First-principles data

We ran r²SCAN-D4//ωB97X-D3(BJ) on the gas-phase dissociation GeH2(NCMe) → GeH(NCMe) + H (NCMe: acetonitrile) (remark: not checked against measurements) and found that its bond dissociation energy at 0 K is 2.79 eV.
When the gas-phase dissociation RuCpCl → RuCp + Cl is calculated with B2GP-PLYP-D3(BJ)//ωB97X-D3(BJ) (remark: not checked against measurements), the bond dissociation energy at 0 K is 5.01 eV.